Calculations on 20 um 3C-AlGa3N4 with 2E15/cm3 doping with PBEsol yield a ΔE vs. binaries of 11.9 meV per atom.